Calculations on the surface reaction SiH₃F_ads → SiH₃_ads + F_ads on single-crystal Ir(211) with optB88-vdW//rev-vdW-DF2 (remark: the same calculation in rev-vdW-DF2 missed its lab check; the path may rise further; it probably has a faster way to split; only an estimate, as no saddle converged; a reactant or product has no intact minimum; further bonds break past the saddle) yield an E_a from the adsorbed reactant of 0.19 eV and a transition-state level on the energy profile, with the gas-phase reactant as zero of -0.20 eV.

Calculations on the reaction RuCl₂(CO)₂* → RuCl(CO)₂* + Cl* on Ru/Si-terminated CsCl-type RuSi(110) with optB88-vdW//rev-vdW-DF2 (remark: the same calculation in rev-vdW-DF2 missed its lab check; the saddle has no imaginary mode on a rigid slab) yield an E_a from the adsorbed reactant of 0.71 eV.

With rev-vdW-DF2, we obtain for the reaction CH3CH2NHCH3* → CH3CHNHCH3* + H* on Ru(0001) (remark: this method missed its lab check) an E_a from the adsorbed reactant of 0.55 eV and a transition-state level on the energy profile, with the gas-phase reactant as zero of -0.87 eV.

Calculations on the elementary step SiFI* → SiI* + F* on Si-terminated MoSi₂(101̄1) (hexagonal phase) with r2SCAN+rVV10//rev-vdW-DF2 (remark: the same calculation in rev-vdW-DF2 missed its lab check; the surface itself rearranges) yield an E_a from the adsorbed reactant of 0.54 eV.

With r2SCAN+rVV10//rev-vdW-DF2, we obtain for the surface reaction MoO₂(CH₃)Cl_ads → MoO₂Cl_ads + CH₃_ads over Mo(321) (remark: the same calculation in rev-vdW-DF2 missed its lab check; the barrier may be too low, as DFT didn't follow the whole path) an E_a from the adsorbed reactant of 0.27 eV.

With RPBE//rev-vdW-DF2, we obtain for the reaction CH3N(CH2)CH2CHN(CH3)CH3* → CH3N(CH2)CH2CHN(CH2)CH3* + H* on Co/Si-terminated CoSi(100) an E_a from the adsorbed reactant of 0.75 eV.

Calculations on SiI₂ transfer from adsorbed cyclo[CH(SiI₂)CHCHCHCH] to the Si-terminated PtSi(011) surface (indexed with b < a < c) to leave adsorbed Cp with optB88-vdW//rev-vdW-DF2 (remark: the same calculation in rev-vdW-DF2 missed its lab check) yield an E_a from the adsorbed reactant of 1.21 eV.

Calculations on the reaction AlH(dmap)* → Al(dmap)* + H* on Al-terminated θ-CuAl2(001) (dmap: 1-dimethylamino-2-propoxide) with optB88-vdW//rev-vdW-DF2 (remark: the same calculation in rev-vdW-DF2 missed its lab check; the saddle has no imaginary mode on a rigid slab; the surface itself rearranges) yield an E_a from the adsorbed reactant of 0.56 eV.

With rev-vdW-DF2, we obtain for the reaction cyclo[CH2CH2CH2CHCHCH]* → chd* + H* on Mo/N-terminated β-Mo2N(001) (chd: 1,3-cyclohexadiene) (remark: this method missed its lab check) an E_a from the adsorbed reactant of 0.40 eV.

Calculations on *HCO → *CH + *O on the Al/Ni-terminated NiAl(110) facet with rev-vdW-DF2 (remark: this method missed its lab check) yield an E_a from the adsorbed reactant of 0.58 eV.

Calculations on the reaction C2H2* → 2 CH* on Ni-terminated δ-Ni2Si(100) (axes b < a < c) with RPBE//rev-vdW-DF2 (remark: the saddle has no imaginary mode on a rigid slab; the surface itself rearranges; the barrier may be too low, as DFT didn't follow the whole path) yield an E_a from the adsorbed reactant of 1.69 eV and a transition-state level on the energy profile, with the gas-phase reactant as zero of 0.26 eV.

With rev-vdW-DF2, we obtain for the reaction AlH(N(CH3)2)* → Al(N(CH3)2)* + H* on Al/Sc-terminated Al3Sc(111) (remark: this method missed its lab check) an E_a from the adsorbed reactant of 0.58 eV.

With RPBE//rev-vdW-DF2, we obtain for the reaction RhCl(CO)* → RhCl* + CO* on Rh(211) an E_a from the adsorbed reactant of 0.23 eV.

With rev-vdW-DF2, we obtain for the reaction CH3CH2CH2C* → CH3CH2CHC* + H* on Si-terminated TiSi(210) (axes b < c < a) (remark: this method missed its lab check) an E_a from the adsorbed reactant of 0.59 eV.

With RPBE//rev-vdW-DF2, we obtain for Ti(CH₃)Cl* → Ti(CH₃)* + Cl* on the Si-terminated C54-TiSi₂(111) surface an E_a from the adsorbed reactant of 0.78 eV.

With rev-vdW-DF2, we obtain for the reaction SiOCH3* → CH3O* + Si* on Si-terminated NbSi2(10-12) (remark: this method missed its lab check) an E_a from the adsorbed reactant of 0.88 eV.